Computed values

Crystal & System & Theory & Remark & Result \\
\hline
pristine rutile GeO$_2$(110) after substitution of 2 F for each of 2.8 O/nm² & 1.07 nm² supercell & r²SCAN+rVV10 & from a provisional projection; sensitive to the slab's thickness & initial-state average ICOHP of the back bonds to O left unbroken, for surface Ge that gains 1 added F neighbours -5.55 eV; average Ge-O back-bond ICOHP after surface modification (unbroken bonds, surface Ge with 1 added F) -5.65 eV \\
initially bare α-Al2O3(1-102), after replacing 6.6 O per nm² by S & 1.22 nm² supercell & r²SCAN+rVV10 & a rebuilt layer, which a real surface needn't reach; from a provisional projection & average ICOHP of uncleaved aluminum–oxygen back bonds before the surface is modified (raised surface Al with 3 added S attached) -3.81 eV; ICOHP on the modified surface averaged over the intact backbonds to O neighbors of a raised surface Al bearing 3 added S -3.97 eV \\
a rearranged form of hydroxylated hexagonal La2O3(0001), with OH, after adsorbing 6.7 HCl per nm² & 1.20 nm² cell & r²SCAN+rVV10 & a rebuilt layer, which a real surface needn't reach; from a provisional projection & average ICOHP of uncleaved lanthanum–oxygen back bonds before the surface is modified (raised surface La with 3 added Cl attached) -3.07 eV; ICOHP on the modified surface averaged over the intact backbonds to O neighbors of a raised surface La bearing 3 added Cl -3.00 eV \\
initially bare bixbyite Y$_2$O$_3$(111) carrying 9.3 substitutional S per nm² on O sites & 1.94 nm² supercell & r²SCAN+rVV10 & a rebuilt layer, which a real surface needn't reach; from a provisional projection & initial-state average ICOHP of the back bonds to O left unbroken, for surface Y that gains 1 added S neighbours -3.65 eV; average Y-O back-bond ICOHP after surface modification (unbroken bonds, surface Y with 1 added S) -3.59 eV \\
initially bare tetragonal SrTiO3(001), SrO-ended, after replacing 14.9 O per nm² by S & 1.21 nm² supercell & r²SCAN+rVV10 & a rebuilt layer, which a real surface needn't reach; from a provisional projection; the slab may be too thin & initial-state average ICOHP of the back bonds to O left unbroken, for surface Ti that gains 1 added S neighbours -4.59 eV; average Ti-O back-bond ICOHP after surface modification (unbroken bonds, surface Ti with 1 added S) -4.81 eV \\
initially bare amorphous InGaZnO$_4$ surface at an adsorbed HBr coverage of 12.0 nm⁻² & 1.16 nm² supercell & r²SCAN+rVV10 & a rebuilt layer, which a real surface needn't reach; from a provisional projection; one patch of a glass that a learned potential made & average ICOHP of uncleaved gallium–oxygen back bonds before the surface is modified (raised surface Ga with 1 added Br attached) -5.90 eV; ICOHP on the modified surface averaged over the intact backbonds to O neighbors of a raised surface Ga bearing 1 added Br -5.51 eV \\